Computed values

At the WC level, Hg2MgBe2Se3Te2 (Cm) (remark: doubtful: it includes the strain energy of another functional's geometry) shows a mixing enthalpy with respect to Cm Hg2Be3Se3Te2 and Cm Hg2Mg3Se3Te2 of 35.33 meV/atom.